Calculated properties

* K$_{2}$TlIn$_{3}$Br$_{6}$ in No. 5: DFT (PBEsol) E$_{f}$ -1.11 eV per atom
* Cd5SSe3Te in I4mm: HSE06 hybrid DFT E$_{f}$ -0.55 eV per atom
* TiPtSi in No. 186: DFT (PBEsol) basal-plane resistivity scaling figure of merit (ρ$_{0λ}$) 29.87 10⁻¹⁶ Ω m², ρ$_{0λ}$ along c 29.21 10⁻¹⁶ Ω m², polycrystalline Poisson's ratio ν (Hill average) 0.313, longitudinal wave speed c$_{L}$ in a polycrystal 5.268 km s⁻¹, aggregate shear-wave velocity V$_{S}$ 2.749 km s⁻¹, Debye temperature from elastic constants 371.1 K
* wurtzite magnesium sulfide: PET-MAD-S 1.6 (machine-learned potential) largest normal-mode wavenumber at the simulation cell's Brillouin-zone center 347.5 1/cm
* Mg$_{5}$PdAl in No. 123: HSE06 hybrid DFT (remark: without LO-TO splitting) highest Γ-point phonon frequency 275 1/cm
* TaWSe2Te2 in P3m1: DFT (PBEsol) electronic density of states near the Fermi level (within about 0.2 eV) 0.508 states/eV per atom
* MgHfF$_{6}$ in No. 225: SevenNet-l3i5 (machine-learned potential) E$_{f}$ -3.82 eV per atom
* PbZnSeTe in R3m: r2SCAN meta-GGA (remark: without LO-TO splitting) highest Γ-point phonon frequency 193 1/cm
* AgAlSO$_{5}$ in No. 15: r2SCAN-L hole conductivity effective mass (directional harmonic mean) 3.991 m₀
* TaVSn$_{2}$ in No. 107, at 3 GPa: DFT (PBEsol) lowest ω$_{opt}$(Γ) (< 0 if imaginary) 69.98 1/cm
* Cs2PbClI4Br in I4mm: PET-OMat-S (machine-learned potential) (remark: doubtful: it relaxed to a cell whose proportions differ from the given one's by over 8%) V/N 45.4 Å³/atom
* Mg$_{2}$Pd in No. 139: r2SCAN meta-GGA lowest ω$_{opt}$(Γ) (< 0 if imaginary) 167.9 1/cm, phonon-limited in-plane resistivity ρ$_{ab}$ at 300 K 4.812 uOhm cm, phonon-limited electrical resistivity ρ$_{c}$ at 300 K 5.473 uOhm cm, λ 0.223, mean free path of electrons at 300 K 21.45 nm
* CaTi$_{2}$Au$_{3}$ in No. 123: MS1 electronic density of states near the Fermi level (within about 0.2 eV) 0.749 states/eV per atom, electron spin polarization in an energy window around E$_{F}$ 19.92 %, largest atomic spin magnetic moment 0.712 Bohr magnetons
* Ga4Te3Se in P3m1, at 3 GPa: rVV10 (remark: without LO-TO splitting) highest Γ-point phonon frequency 287 1/cm
* MgCdO$_{2}$ in No. 166: mBEEF V/N 11.3 Å³/atom
* La438 in No. 139: HSE06 hybrid DFT net magnetic moment μ 0.13 μB/atom